First-principles data

Ba3BN3 (space group P4/mmm, tetragonal) was studied in HSE06 + SOC, where its thermoelectric power of the undoped crystal at 900 K with density-of-states scattering equals -685 μV/K.